DFT results

Al3 Ga1 Sr1 (space group F222, orthorhombic)
functional: r2SCAN
N(E) within ~0.4 eV of E_F: 0.228 states/eV per atom